Q: What does r2SCAN+rVV10 give for Rb3CeBi2Te6 (space group C2/m)?
A: The net moment is 0.00 μB per atom.

Q: What does r2SCAN meta-GGA give for RbTlSbF5 (space group Cmcm)?
A: The electrons per atom (filled shells, Rb 4p) is 6.0, the band centre from the valence band top (filled shells, Rb 4p) is -8.92 eV, the electrons per atom (filled shells, Tl 6s) is 1.9, the band centre from the valence band top (filled shells, Tl 6s) is -2.51 eV, the electrons per atom (filled shells, Tl 6p) is 0.4 and the band centre from the valence band top (filled shells, Tl 6p) is -3.32 eV.

Task: estimate the r2SCAN meta-GGA result for V2Ir3Pt3 (space group Pm).
Answer: net spin moment (with spin-orbit coupling) 0.59 μB per formula unit

Q: What does r2SCAN meta-GGA give for Pb3MgTa2O9 (space group P-3m1)?
A: The volume is 13.1 Å³ per atom.